First-principles data

- bare W(110) versus amorphous SiO2 with 4.1 OH per nm², initial uptake of trimethylaluminium after the inhibitor (dimethylamino)trimethylsilane (100 Pa; a full layer wherever it stays), precursor at 10 Pa: transition-state theory on rev-vdW-DF2//r2SCAN+rVV10 (no better than guessing on published processes) (remark: this method missed its lab check on sticking probabilities; first steps on ideal surfaces, not a film's selectivity; one patch of a glass that a learned potential made; the limits are for a further step that takes 1 s or no time; the slab has a lower form; this approach missed its lab check on selectivity; uptake on SiO2 is rough; uptake on W(110) is rough) log10 uptake-rate ratio, W(110) over SiO₂, at 150 °C (lower bound) 12.9, log10 uptake-rate ratio, W(110) over SiO₂, at 250 °C (lower bound) 10.6, log10(uptake rate on W(110) / uptake rate on SiO₂) at 150 °C, upper limit 16.7, log10(uptake rate on W(110) / uptake rate on SiO₂) at 250 °C, upper limit 15.0